Simulation summary

At the r²SCAN level, Zr<sub>3</sub>Ni<sub>2</sub>RuGa<sub>3</sub> (#189) shows an average atomic basin volume of zirconium from Bader analysis of 13.9 Å3, an average atomic basin volume of nickel from Bader analysis of 17.2 Å3, an average atomic basin volume of ruthenium from Bader analysis of 19.3 Å3 and an average atomic basin volume of gallium from Bader analysis of 16.2 Å3.
According to r²SCAN, Mg<sub>3</sub>Sb (#139) has an average atomic basin volume of magnesium from Bader analysis of 13.3 Å3 and an average atomic basin volume of antimony from Bader analysis of 50.8 Å3.
According to r²SCAN, PdAlO<sub>2</sub> (#166) has an average atomic basin volume of palladium from Bader analysis of 15.8 Å3, an average atomic basin volume of aluminum from Bader analysis of 3.1 Å3 and an average atomic basin volume of oxygen from Bader analysis of 11.3 Å3.
According to r²SCAN, Mg3Ag4Ga4 (C2/m) has an average atomic basin volume of magnesium from Bader analysis of 6.5 Å3, an average atomic basin volume of silver from Bader analysis of 22.5 Å3 and an average atomic basin volume of gallium from Bader analysis of 21.6 Å3.
At the r2SCAN+U level, fluorite plutonium dioxide shows an average atomic basin volume of plutonium from Bader analysis of 15.2 Å3 and an average atomic basin volume of oxygen from Bader analysis of 12.2 Å3.
According to r2SCAN+rVV10, K2CuVTe4 (Fddd) has an average atomic basin volume of potassium from Bader analysis of 22.9 Å3, an average atomic basin volume of copper from Bader analysis of 16.2 Å3, an average atomic basin volume of vanadium from Bader analysis of 12.4 Å3 and an average atomic basin volume of tellurium from Bader analysis of 46.4 Å3.
At the r²SCAN level, Ca<sub>6</sub>Cu<sub>2</sub>Sn (#71) shows an average atomic basin volume of calcium from Bader analysis of 18.5 Å3, an average atomic basin volume of copper from Bader analysis of 36.9 Å3 and an average atomic basin volume of tin from Bader analysis of 62.4 Å3.
At the r²SCAN level, Zr2Mn3Ge (C2/m) shows an average atomic basin volume of zirconium from Bader analysis of 16.0 Å3, an average atomic basin volume of manganese from Bader analysis of 15.7 Å3 and an average atomic basin volume of germanium from Bader analysis of 19.9 Å3.
At the r²SCAN level, Na<sub>2</sub>HI (#129) shows an average atomic basin volume of sodium from Bader analysis of 10.3 Å3, an average atomic basin volume of hydrogen from Bader analysis of 17.9 Å3 and an average atomic basin volume of iodine from Bader analysis of 55.7 Å3.
According to r2SCAN+rVV10, CsKGeSeS<sub>2</sub> (#12) has an average atomic basin volume of cesium from Bader analysis of 38.1 Å3, an average atomic basin volume of potassium from Bader analysis of 22.6 Å3, an average atomic basin volume of germanium from Bader analysis of 14.1 Å3, an average atomic basin volume of selenium from Bader analysis of 42.8 Å3 and an average atomic basin volume of sulfur from Bader analysis of 35.2 Å3.
At the r²SCAN level, LiV<sub>3</sub>Co<sub>4</sub>Sb<sub>4</sub> (#121) shows an average atomic basin volume of lithium from Bader analysis of 3.2 Å3, an average atomic basin volume of vanadium from Bader analysis of 11.1 Å3, an average atomic basin volume of cobalt from Bader analysis of 14.9 Å3 and an average atomic basin volume of antimony from Bader analysis of 23.7 Å3.
At the r²SCAN level, Nb<sub>6</sub>MnRu<sub>5</sub> (#71) shows an average atomic basin volume of niobium from Bader analysis of 13.7 Å3, an average atomic basin volume of manganese from Bader analysis of 13.4 Å3 and an average atomic basin volume of ruthenium from Bader analysis of 18.5 Å3.
At the r2SCAN+U level, Mg<sub>4</sub>MnO<sub>5</sub> (#12) shows an average atomic basin volume of magnesium from Bader analysis of 4.5 Å3, an average atomic basin volume of manganese from Bader analysis of 9.2 Å3 and an average atomic basin volume of oxygen from Bader analysis of 13.9 Å3.
According to r²SCAN, CeP<sub>7</sub> (#14) has an average atomic basin volume of cerium from Bader analysis of 21.2 Å3 and an average atomic basin volume of phosphorus from Bader analysis of 20.1 Å3.
According to r²SCAN, Rb2NaIrO6 (Fm-3m) has an average atomic basin volume of rubidium from Bader analysis of 22.5 Å3, an average atomic basin volume of sodium from Bader analysis of 8.1 Å3, an average atomic basin volume of iridium from Bader analysis of 9.1 Å3 and an average atomic basin volume of oxygen from Bader analysis of 14.6 Å3.
At the r²SCAN level, Hf<sub>2</sub>CuAl (#123) shows an average atomic basin volume of hafnium from Bader analysis of 16.7 Å3, an average atomic basin volume of copper from Bader analysis of 17.4 Å3 and an average atomic basin volume of aluminum from Bader analysis of 19.2 Å3.
According to r²SCAN, MgNiIr<sub>2</sub> (#8) has an average atomic basin volume of magnesium from Bader analysis of 4.9 Å3, an average atomic basin volume of nickel from Bader analysis of 12.6 Å3 and an average atomic basin volume of iridium from Bader analysis of 18.8 Å3.
According to r²SCAN, Ta<sub>2</sub>Ni<sub>9</sub>Cu (#123) has an average atomic basin volume of tantalum from Bader analysis of 12.2 Å3, an average atomic basin volume of nickel from Bader analysis of 11.5 Å3 and an average atomic basin volume of copper from Bader analysis of 10.9 Å3.
At the r²SCAN level, V<sub>6</sub>InGa (#200) shows an average atomic basin volume of vanadium from Bader analysis of 13.3 Å3, an average atomic basin volume of indium from Bader analysis of 21.3 Å3 and an average atomic basin volume of gallium from Bader analysis of 18.8 Å3.
According to r²SCAN, RbCoHfS3 (P21/m) has an average atomic basin volume of rubidium from Bader analysis of 26.8 Å3, an average atomic basin volume of cobalt from Bader analysis of 12.4 Å3, an average atomic basin volume of hafnium from Bader analysis of 12.3 Å3 and an average atomic basin volume of sulfur from Bader analysis of 28.1 Å3.
At the r²SCAN level, NbV6W (Amm2) shows an average atomic basin volume of niobium from Bader analysis of 17.2 Å3, an average atomic basin volume of vanadium from Bader analysis of 12.6 Å3 and an average atomic basin volume of tungsten from Bader analysis of 21.5 Å3.
At the r2SCAN+rVV10 level, C<sub>4</sub>H<sub>8</sub>AsOPS<sub>2</sub> (#2) shows an average atomic basin volume of carbon from Bader analysis of 9.8 Å3, an average atomic basin volume of hydrogen from Bader analysis of 6.0 Å3, an average atomic basin volume of arsenic from Bader analysis of 22.1 Å3, an average atomic basin volume of phosphorus from Bader analysis of 7.8 Å3, an average atomic basin volume of oxygen from Bader analysis of 17.2 Å3 and an average atomic basin volume of sulfur from Bader analysis of 28.2 Å3.
According to r2SCAN+rVV10, AgCuInGaSe<sub>4</sub> (#82) has an average atomic basin volume of silver from Bader analysis of 23.1 Å3, an average atomic basin volume of copper from Bader analysis of 15.3 Å3, an average atomic basin volume of indium from Bader analysis of 21.0 Å3, an average atomic basin volume of gallium from Bader analysis of 14.7 Å3 and an average atomic basin volume of selenium from Bader analysis of 30.1 Å3.
At the r²SCAN level, Ba<sub>2</sub>PdZn<sub>3</sub>Sn<sub>4</sub> (#115) shows an average atomic basin volume of barium from Bader analysis of 27.3 Å3, an average atomic basin volume of palladium from Bader analysis of 24.1 Å3, an average atomic basin volume of zinc from Bader analysis of 19.6 Å3 and an average atomic basin volume of tin from Bader analysis of 28.9 Å3.
According to r²SCAN, SrMgB<sub>2</sub>O<sub>5</sub> (#14) has an average atomic basin volume of strontium from Bader analysis of 16.4 Å3, an average atomic basin volume of magnesium from Bader analysis of 4.8 Å3, an average atomic basin volume of boron from Bader analysis of 1.6 Å3 and an average atomic basin volume of oxygen from Bader analysis of 15.4 Å3.
According to r²SCAN, Ti<sub>2</sub>Rh<sub>2</sub>BiSb (#6) has an average atomic basin volume of titanium from Bader analysis of 11.4 Å3, an average atomic basin volume of rhodium from Bader analysis of 21.9 Å3, an average atomic basin volume of bismuth from Bader analysis of 26.2 Å3 and an average atomic basin volume of antimony from Bader analysis of 24.4 Å3.
According to r²SCAN, NbAgSe₂ (P6₃/mmc) has an average atomic basin volume of silver from Bader analysis of 24.8 Å3, an average atomic basin volume of niobium from Bader analysis of 14.4 Å3 and an average atomic basin volume of selenium from Bader analysis of 24.0 Å3.
At the r²SCAN level, Y4PdGe8 (Pmm2) shows an average atomic basin volume of yttrium from Bader analysis of 15.7 Å3, an average atomic basin volume of palladium from Bader analysis of 20.2 Å3 and an average atomic basin volume of germanium from Bader analysis of 23.4 Å3.
According to r²SCAN, Mg<sub>3</sub>Hf<sub>2</sub>NbN<sub>6</sub> (#12) has an average atomic basin volume of magnesium from Bader analysis of 4.8 Å3, an average atomic basin volume of hafnium from Bader analysis of 10.2 Å3, an average atomic basin volume of niobium from Bader analysis of 10.4 Å3 and an average atomic basin volume of nitrogen from Bader analysis of 14.4 Å3.
According to r²SCAN, NiIrSn<sub>2</sub> (#58) has an average atomic basin volume of nickel from Bader analysis of 14.1 Å3, an average atomic basin volume of iridium from Bader analysis of 22.0 Å3 and an average atomic basin volume of tin from Bader analysis of 18.8 Å3.
At the r²SCAN level, Ba2Zn15Al2 (R-3m) shows an average atomic basin volume of barium from Bader analysis of 24.7 Å3, an average atomic basin volume of zinc from Bader analysis of 16.8 Å3 and an average atomic basin volume of aluminum from Bader analysis of 15.6 Å3.
According to r2SCAN+U, DyNiO<sub>3</sub> (#62) has an average atomic basin volume of dysprosium from Bader analysis of 12.6 Å3, an average atomic basin volume of nickel from Bader analysis of 7.3 Å3 and an average atomic basin volume of oxygen from Bader analysis of 11.0 Å3.